DFT results

r2SCAN run on TmPd2Sn (Fm-3m), (110) surface, 4.7 Å film (remark: doubtful: the cell isn't fully relaxed) finished: net magnetic moment μ = 0.38 Bohr magnetons per atom
PBEsol run on Mn4Co3Ni (P4/mmm) finished: net magnetic moment μ = 2.07 Bohr magnetons per atom
HSE06 run on SrCuMnSe3 (Cmcm), (110) surface, 3.7 Å film finished: net magnetic moment μ = 0.67 Bohr magnetons per atom
HISS run on MnFe2F8 (I-42m), (101) surface, 8.7 Å film (remark: not the ground state) finished: net magnetic moment μ = 1.36 Bohr magnetons per atom
WC run on tetragonal PbSnCo4Mn2 (No. 123) finished: net magnetic moment μ = 1.26 Bohr magnetons per atom
vdW-DF-C09 run on BaSrAu4, (100) film, about 7 Å thick ({11-20} on the underlying hexagonal axes), with Ni for the outermost Au finished: net magnetic moment μ = 0.18 Bohr magnetons per atom
PBEsol run on rhombohedral CoK4P2 (No. 166) finished: net magnetic moment μ = 0.29 Bohr magnetons per atom
HSE06 run on cubic AlCo3(1 1 0) slab (No. 225), 5.9 Å thick (remark: doubtful: the cells may be in different spin or electronic states, so their differences needn't come from the stated change) finished: net magnetic moment μ = 1.31 Bohr magnetons per atom